Task: estimate the DFT-r2SCAN result for AgPt2F11 (space group I4/mcm).
Answer: average spin moment per Pt atom including induced moments 1 μ_B

Task: estimate the DFT-r2SCAN result for the calcium magnesium nickel arsenide Ca3Mg2Ni2As4 (space group P-3m1, No. 164).
Answer: average spin moment per Ni atom including induced moments 0.34 μ_B

Q: What does r²SCAN+U+rVV10 give for Rb2MnCl4 (space group I4/mmm)?
A: The average spin moment per Mn atom including induced moments is 5 μ_B.

Q: What does DFT-r2SCAN give for LaCr2Si2C (space group P4/mmm, No. 123)?
A: The average spin moment per Cr atom including induced moments is 1.65 μ_B.

Task: estimate the r²SCAN+U result for PbZnMnF6 (space group P-31c).
Answer: average spin moment per Mn atom including induced moments 5 μ_B

Q: What does DFT-r2SCAN give for Mg14NiMnO16 (space group P4/mmm)?
A: The average spin moment per Ni atom including induced moments is 1.92 μ_B and the average spin moment per Mn atom including induced moments is 4.95 μ_B.

Q: What does r²SCAN+U give for Ba4GdCo3O12 (space group Cm)?
A: The average spin moment per Gd atom including induced moments is 7 μ_B.

Q: What does r²SCAN+U+rVV10 give for Tl3Mn2Cl2F5 (space group I4/mmm, No. 139)?
A: The average spin moment per Mn atom including induced moments is 5 μ_B.